Computed values

| Crystal | Space group | System | Theory | Remark | Result |
|---|---|---|---|---|---|
| MgScTiCSn | Pmmm | - | HSE06 | - | mean atomic volume 17 Å³ per atom |
| Ru3MoSi2 | P4/mmm, tetragonal | - | PBEsol | without LO-TO splitting | maximum zone-center phonon frequency (no LO-TO splitting) 430 cm⁻¹ |
| TiNb2SiC4 | P3m1, trigonal | strained +4.5% in shear between [1-100] and [0001] | HSE06 | doubtful: the k-mesh, or the interpolation on it, may be too coarse | average DOS within approximately ±0.2 eV of the Fermi level 0.304 states/eV per atom |
| Pb4ZnSSe4 | R3m | - | SCAN+rVV10 | - | harmonic average of the effective mass of holes over crystal directions 0.629 m₀ |